formula; space group; case; theory; remark; lattice thermal conductivity at 300 K (1e21 defects/cm³) [W/(m K)]
4H-SiC; P63mc; interstitial Mo, 4H polytype, neutral, averaged over directions; HSE06 (partly with r2SCAN force constants) + T-matrix and Boltzmann transport; "the same calculation in r2SCAN missed its lab check; rough, as it's largely extrapolated to long waves; from a small supercell, whose images affect the defect strongly"; 53.0